Computed values

DFT-HSE06 predicts that the (110) face of platinum silicide (Pt3Si) (C2/m) (thickness t = 4.5 Å) has a density of states within about 0.2 eV of the Fermi energy of 0.346 states/eV per atom.
DFT-PBEsol gives the (001) face of Cu7GaAl4 intermetallic (P-1) (thickness t = 19.0 Å) a density of states within about 0.2 eV of the Fermi energy of 0.293 states/eV per atom.
r2SCAN+rVV10 predicts that the (10-11) face of yttrium nickel germanide (YNi6Ge6) (P6/mmm) (thickness t = 11.5 Å) has a density of states within about 0.2 eV of the Fermi energy of 0.616 states/eV per atom.
N12 predicts that the (0001) face of yttrium platinum phosphide (Y2Pt6P) (R-3m) (thickness t = 17.0 Å) has a density of states within about 0.2 eV of the Fermi energy of 0.327 states/eV per atom.
HISS gives the (11-20) face of RhCu2Al3 intermetallic (P-3m1) (thickness t = 6.3 Å) a density of states within about 0.2 eV of the Fermi energy of 0.300 states/eV per atom.
DFT (LDA) gives zirconium palladium silicide (Zr2PdSi2) (Immm) a density of states within about 0.2 eV of the Fermi energy of 0.660 states/eV per atom.
HISS predicts that the (110) ordered Hf0.5Ti1.5Cu surface (P4mm) (thickness t = 8.4 Å) has a density of states within about 0.2 eV of the Fermi energy of 0.712 states/eV per atom.
DFT-HSE06 gives a (110) film of Ir5CoAl4 intermetallic (thickness ≈ 8 Å, Ni substituted for the outermost Co) a density of states within about 0.2 eV of the Fermi energy of 0.349 states/eV per atom and a largest atomic spin magnetic moment of 2.513 μB.
DFT-HSE06 predicts that the (100) face of ZrNbGa intermetallic (I4/mmm) (thickness t = 7.6 Å) has a density of states within about 0.2 eV of the Fermi energy of 0.748 states/eV per atom.
DFT-HSE06 gives the (010) face of nickel silicide (Ni3Si4) (C2/m) (thickness t = 5.4 Å) a density of states within about 0.2 eV of the Fermi energy of 0.232 states/eV per atom.
DFT-r2SCAN gives the (10-10) face of Sc6RuGa2 intermetallic (P-62m) (thickness t = 19.8 Å) a density of states within about 0.2 eV of the Fermi energy of 1.101 states/eV per atom.
vdW-DF gives the (101) MoSi2-type Au2Al surface (I4/mmm) (thickness t = 15.6 Å) a density of states within about 0.2 eV of the Fermi energy of 0.230 states/eV per atom.
rVV10 predicts that the (11-20) hexagonal close-packed Sn surface (thickness t = 11.8 Å) (remark: doubtful) has a density of states within about 0.2 eV of the Fermi energy of 0.594 states/eV per atom.
HSE12s predicts that the (11-20) face of Ti3WRu4 intermetallic (R-3m) (thickness t = 10.8 Å) has a density of states within about 0.2 eV of the Fermi energy of 0.420 states/eV per atom.
DFT-PBEsol predicts that the (10-10) surface of NbMn2 (P63/mmc) (4.1 Å film) has a density of states within about 0.2 eV of the Fermi energy of 1.426 states/eV per atom, a spin polarization around the Fermi energy of -18.44 % and a largest atomic spin magnetic moment of 3.036 μB.
DFT-PBEsol predicts that Sr2Ca6Ir intermetallic (Fm-3m) (remark: doubtful) has a density of states within about 0.2 eV of the Fermi energy of 0.711 states/eV per atom.
HISS gives the (010) face of Ba6Mg5Ag intermetallic (Cmmm) (thickness t = 9.0 Å) (remark: doubtful) a density of states within about 0.2 eV of the Fermi energy of 1.007 states/eV per atom.
r2SCAN+rVV10 gives Ti2Pt3Cu3 intermetallic (R32) a density of states within about 0.2 eV of the Fermi energy of 0.398 states/eV per atom.
r2SCAN+rVV10 gives the (001) face of lanthanum nickel germanide (La3Ni3Ge2) (Cmcm) (thickness t = 7.9 Å) a density of states within about 0.2 eV of the Fermi energy of 0.889 states/eV per atom.
DFT-r2SCAN predicts that the (100) Ge1 Ru2 Si1 Y1 surface (I4mm) (thickness t = 4.2 Å) has a density of states within about 0.2 eV of the Fermi energy of 0.832 states/eV per atom.
HSEsol+SOC gives the (110) face of MgSc3Ir2 intermetallic (P4/mmm) (thickness t = 4.4 Å) a density of states within about 0.2 eV of the Fermi energy of 0.615 states/eV per atom.
DFT-HSE06 predicts that Ba2IrNiZn6 intermetallic (R-3m) has a density of states within about 0.2 eV of the Fermi energy of 0.217 states/eV per atom.
DFT-r2SCAN predicts that the (110) face of Zr3Co2Cu intermetallic (P4/mmm) (thickness t = 6.7 Å) has a density of states within about 0.2 eV of the Fermi energy of 0.886 states/eV per atom.
DFT-r2SCAN gives the (001) face of CuSn2 intermetallic (Pnma) (thickness t = 17.6 Å) a density of states within about 0.2 eV of the Fermi energy of 0.374 states/eV per atom.
HSE12 predicts that the (11-20) face of gold indium antimonide (Au4In2Sb) (R-3m) (thickness t = 7.2 Å) has a density of states within about 0.2 eV of the Fermi energy of 0.297 states/eV per atom.
DFT-r2SCAN gives a (100) film of PdAu (about 9 Å thick ({0001} on the underlying hexagonal axes), with Cu for the outermost Au) a density of states within about 0.2 eV of the Fermi energy of 0.603 states/eV per atom.
vdW-DF3-opt2 predicts that the (100) face of yttrium cobalt silicide (YCo2Si2) (I4/mmm) (thickness t = 5.7 Å) has a density of states within about 0.2 eV of the Fermi energy of 0.894 states/eV per atom.
r2SCAN+rVV10 predicts that the (11-20) 1T-PdSe2 surface (P-3m1) (thickness t = 3.8 Å) has a density of states within about 0.2 eV of the Fermi energy of 0.441 states/eV per atom.
optB88-vdW gives the (101) face of TaNb2W3 intermetallic (P4/mmm) (thickness t = 12.2 Å) a density of states within about 0.2 eV of the Fermi energy of 0.880 states/eV per atom.
r2SCAN+rVV10 predicts that the (110) face of Ni3CuAl2 intermetallic (P4/mmm) (thickness t = 8.2 Å) has a density of states within about 0.2 eV of the Fermi energy of 0.491 states/eV per atom.
DFT (LDA) gives Hf2RuZn (P4/mmm) a density of states within about 0.2 eV of the Fermi energy of 0.433 states/eV per atom.
DFT (LDA) predicts that the (100) face of hafnium copper silicide (HfCu2Si2) (I4/mmm) (thickness t = 5.5 Å) (remark: doubtful) has a density of states within about 0.2 eV of the Fermi energy of 0.299 states/eV per atom.